Compound  Space group  System  Functional  Remark  E_a(CH4(g) dissociative adsorption, RPBE) [eV]  RPBE transition-state energy for CH4 dissociation [eV]
LuY2Ni  Pnma  (010) surface  RPBE  on (010), next to Y  0.79  0.79